Calculated properties

Ba3Sr3SnPb2Ge3 (space group C2) by AM05 (remark: doubtful: it includes the strain energy of another functional's geometry) → energy of mixing from BaSrSnGe and BaSrPbGe in the Amm2 structure 0.192 meV/atom